molybdenum at the coincidence interface joining Ru(0001) to bcc Ta(110), one solute atom per 0.76 nm², matched at 6:5 surface cells, rotated by 19.5°, Ta strained by 0.2% and -1.8%
functional: DFT-r2SCAN
remark: not checked against measurements; an idealized interface, with no sites tried inside the Ta; the conductor would break within itself first
free-surface segregation energy from a substitutional site in bulk Ru (negative if bound) (solute on the Ta fracture surface): 1.39 eV

hydrogenated amorphous silicon carbonitride (a-SiCN:H, 39 at.% H, Si36N22C28H54 cell), one Xe atom, at one cell's lowest site, centred 2.06 Å from the nearest atom of the undisturbed glass, closest contact Xe to H 2.90 Å
functional: rev-vdW-DF2 on r2SCAN+rVV10 geometries
remark: not checked against measurements; the glass is a bond-switching model
solution energy (from the free gas, negative if bound): -0.04 eV

InSb, sulfur dopant on an antimony site (S_Sb)
functional: HSE06 + a hydrogenic model with r2SCAN's band mass
remark: an unsure finite-size correction; spin-orbit coupling matters here, and is left out; this method missed its lab check
transition level above valence band (+1/0): 0.36 eV
transition level below conduction band (+1/0): 0.00 eV

a-SiO2 with a surface OH coverage of 4.1 per nm², reaction [C4H7O2]* + MoO2Cl2 → Cl* + [C4H7O2]MoO2Cl at a full inhibitor layer of butanoic acid (bound by nPrCOOH + OH* → C4H7O2* + H2O; 3.4 per nm²), less one molecule per cell,, 1.45 nm² cell
functional: rev-vdW-DF2//r2SCAN+rVV10
remark: not checked against measurements; one patch of a glass that a learned potential made; the separated products may be too high; the slab has a lower form
reaction energy (from the separated reactants to the separated products): 0.67 eV

amorphous In-Ga-Zn oxide (In:Ga:Zn = 1:3:2), Ga atom (bonded to 5 O; 3.57 Å from the defect) at interstitial H (charge -1; as H on metal; nearest metals Zn at 1.9 Å, In at 1.9 Å, Ga at 2.6 Å, In at 2.8 Å and Zn at 2.8 Å)
functional: DFT-r2SCAN
remark: not checked against measurements; a learned potential made the glass; usually not the lowest form at this charge; includes a lasting rearrangement of the glass; without the cell's charged background, about 0.2 eV higher per unit of positive charge; with the core hole its sign may differ
initial-state Ga 1s binding-energy shift (relative to its element's mean in the defect-free film): -0.06 eV
initial-state Ga 1s binding-energy shift (relative to the same atom without the defect): 0.04 eV

β-Si3N4 (P63/m), Ge on Si's site, net spin 1 μB at charge -1 and 0 μB at charge -2
functional: DD-r2SCAN
remark: one charge is never the lowest (negative U); it has rearranged away from the named sites; such values missed their lab check
relaxation energy (charge -1, from the geometry of charge -2): 1.79 eV
relaxation energy (charge -2, from the geometry of charge -1): 2.89 eV

elementary step CHCHCHC* → CCHCHC* + H* on the Al-terminated (110) surface of γ-TiAl
functional: optB88-vdW//rev-vdW-DF2
remark: the same calculation in rev-vdW-DF2 missed its lab check
activation barrier from the adsorbed reactant: 0.65 eV

low-density amorphous InGaZnO4 (5.24 g/cm³), O atom (bonded to 2 In and 1 Ga; 3.49 Å from the defect) at interstitial H (charge -1; as H on metal; nearest metals Zn at 1.7 Å, Zn at 1.8 Å, Ga at 3.3 Å, In at 3.5 Å and In at 3.6 Å)
functional: LAK on r2SCAN geometries
remark: such values missed their lab check; a learned potential made the glass; usually not the lowest form at this charge; includes a lasting rearrangement of the glass
quadrupole coupling C_Q of ¹⁷O: 4.78 MHz

gas-phase reaction B(NMe2)(OH)2 → B(OH)2 + NMe2
functional: PBE0-D3(BJ)
B-N distance to the leaving ligand in the reactant: 1.414 Å
total Wiberg-Mayer bond order to the leaving ligand: 1.14
relaxed force constant of the bond that breaks: 601 N/m
Bader charge on the leaving ligand in the reactant: -0.73 e
electronic dissociation energy to unrelaxed fragments: 498 kJ/mol

Sc-doped ZnO (P63mc, 6.25% of Zn sites substituted, 2.6×10²¹ cm⁻³), periodic array of neutral dopants, at the undoped r2SCAN lattice, no spin-orbit coupling
functional: DFT-r2SCAN
remark: not checked against measurements
Fermi level above the conduction band edge: 1.708 eV

gas-phase dissociative electron attachment e⁻ + Ge(iPr)Cl3 → GeCl3 + iPr⁻
functional: PBE0-D3(BJ)//ωB97X-D3(BJ)
remark: not checked against measurements
thermochemical threshold energy at 0 K: 3.42 eV

wurtzite AlN in which Si replaces 8.33% of the cations and C replaces 8.33% of the anions, stress-free, one quasi-random Al44Si4C4N44 cell
functional: r2SCAN+rVV10
mean Born effective charge of C (perpendicular to c): -2.58 e
mean Born effective charge of C (along c): -2.71 e

an isolated pair of neutral Te and Ba atoms, lowest electronic state found, classical scattering by the repulsive part of the potential, by centre-of-mass energy
functional: scalar-relativistic CCSD(T)
remark: not checked against measurements
momentum-transfer cross section (at 100 eV): 6.60 Å²
momentum-transfer cross section (at 300 eV): 4.03 Å²

gas-phase reaction SiCl3OCH(CH2N(CH3)2)(CH3) → CH3N(CH3)CH2C(CH3)O + SiHCl3
functional: PBE0-D3(BJ)
magnitude of the transition state's imaginary frequency: 391 cm-1
C-H distance in the transition state (breaking bond): 1.807 Å
Si-O distance in the transition state (breaking bond): 1.992 Å
Si-H distance in the transition state (forming bond): 1.566 Å

Al-doped anatase TiO2 with 4 Al substituting for Ti and 2 oxygen vacancies per 12 formula units, lowest arrangement found, stress-free, space group C2/c, the ideal anatase cell's axes a ≤ b, single domain at 0 K and fixed strain
functional: r2SCAN+rVV10 with PBEsol's Born charges and ε∞
remark: this method missed its lab check
lowest principal static permittivity: 13.9
middle principal static permittivity: 15.4
highest principal static permittivity: 19.1

the reaction Ni(acac)2* + H* → Ni(acac)* + Hacac* on Si-terminated NiSi2(111), Hacac: acetylacetone (enol), acac: acetylacetonate
functional: harmonic transition-state theory on r2SCAN+rVV10//rev-vdW-DF2
remark: the same calculation in rev-vdW-DF2 missed its lab check on barriers; the path may rise further; only an estimate, as no saddle converged
log10 of the forward rate constant in s⁻¹ (200 °C, per site at unit coverages): -1.0
log10 of the forward rate constant in s⁻¹ (300 °C, per site at unit coverages): 1.0
log10 of the forward rate constant in s⁻¹ (400 °C, per site at unit coverages): 2.4
log10 of the backward rate constant in s⁻¹ (300 °C, per site at unit coverages): -5.1

S on Sn's site in free-standing monolayer SnS (puckered)
functional: r2SCAN+rVV10
remark: the same atoms are lower as another defect; such values missed their lab check
transition level above valence band (+2/0): -0.06 eV
transition level below conduction band (+2/0): 1.93 eV
transition level relative to the vacuum level (+2/0): -5.01 eV

gaseous Ni(tmeda)Cl2, 10 Pa in 100 Pa of N2, tmeda: tetramethylethylenediamine
functional: unimolecular rate theory on r2SCAN-D4//PBE0-D3(BJ)
remark: the same calculation in ωB97M-V missed its lab check on main-group rates
log10 of an upper bound on the total one-step unimolecular decomposition rate in s⁻¹ (100 °C): -12.2
log10 of an upper bound on the total one-step unimolecular decomposition rate in s⁻¹ (200 °C): -5.7
log10 of an upper bound on the total one-step unimolecular decomposition rate in s⁻¹ (300 °C): -1.4
log10 of an upper bound on the total one-step unimolecular decomposition rate in s⁻¹ (400 °C): 1.5
temperature at which an upper bound on the total one-step unimolecular decomposition rate reaches 0.01 s⁻¹: 285 °C

phosphorus at the [1-10] tilt Σ11 (113) symmetric coincidence-site-lattice grain boundary in FCC Ir, substituting on the most open Ir site, one solute atom per 0.86 nm²
functional: DFT-r2SCAN
remark: this method missed its lab check
segregation energy from a substitutional site in bulk Ir (negative if bound): -0.30 eV

the aqueous cleavage of the Si-H bond of SiF3-H by water, 3 further explicit waters, in pure water, associative path
functional: PBE0-D3(BJ)/SMD//B3LYP-D4
remark: this method missed its lab check; in ωB97M-V/SMD it lies below a neighboring minimum, so is no barrier from that side
Gibbs energy of the second transition state relative to the separated reactants (H transfer, 25 °C): 1.4 kJ/mol

amorphous indium-gallium oxide (1:5 In:Ga), Ga atom (neighbours O at 1.80, 1.83, 1.85 and 1.86 Å; nearest metal Ga at 2.80 Å; 2.16 Å from the defect) at an O vacancy (charge +2; the missing O was bonded to 4 Ga; nearest metals Ga at 2.2 Å, Ga at 2.2 Å, Ga at 2.5 Å, Ga at 2.7 Å and Ga at 3.5 Å)
functional: DFT-r2SCAN
remark: not checked against measurements; a learned potential made the glass; without the cell's charged background, about 0.2 eV higher per unit of positive charge; with the core hole its sign may differ
initial-state Ga 1s binding-energy shift (relative to its element's mean in the defect-free film): 0.04 eV
initial-state Ga 1s binding-energy shift (relative to the same atom without the defect): 0.54 eV

decomposition of adsorbed SiCl4 to adsorbed SiCl3 and adsorbed Cl on silicon-terminated TiSi(210) (indexed with b < c < a)
functional: RPBE//rev-vdW-DF2
remark: the reactant is unbound in this method, so this means little
activation barrier from the adsorbed reactant: 0.51 eV

gas-phase dissociative electron attachment e⁻ + Ga(OMe)3 → Ga(OMe)2 + OCH3⁻
functional: PBE0-D3(BJ)//ωB97X-D3(BJ)
remark: not checked against measurements
thermochemical threshold energy at 0 K: 2.08 eV

bare Cu(111), methanethiol adsorbed, 0.88 nm² cell, gas at 10 Pa
functional: transition-state theory on rev-vdW-DF2//r2SCAN+rVV10
remark: this method missed its lab check on desorption
log10 of the equilibrium fractional coverage by the intact molecule, ignoring reactions (250 °C): -5.8